* AgHf₃(221) (Pm3̄m): r²SCAN surface energy 1.9 J/m²
* Ca2Pt3In (R-3m), (01-12) surface: PBEsol surface energy 1.2 J/m²
* Mo₄Ti₃C₇(011̄5) (R3̄m): r²SCAN surface energy 2.9 J/m²
* Ni₂ReNb₅B₆(311) (Amm2), spin-restricted: r²SCAN surface energy 3.1 J/m²
* Bi3Fe2GaO9 (Cc), (010) surface: r²SCAN+U (remark: perhaps lowered by a distortion) surface energy 1.1 J/m²
* Ba6Sn2NH (Fm-3m), (110) surface: r²SCAN surface energy 0.6 J/m²
* NbTlI₃Br₂Cl(111̄) (Cc): r²SCAN+rVV10 surface energy 0.1 J/m²
* Ga₆Pt₃Sr(001) (P2₁/m): r²SCAN surface energy 0.9 J/m²
* ZnBe₆Cu₆(001) (I4/mmm): r²SCAN surface energy 1.6 J/m²
* Sr₄Sb₂Se(221̄) (Cc): r²SCAN+rVV10 surface energy 0.7 J/m²
* Bi₂Al₄InSb₃(302̄) (C2): r²SCAN+rVV10 surface energy 0.7 J/m²
* Zn₃CaO₄(110) (Pmn2₁): r²SCAN surface energy 0.8 J/m²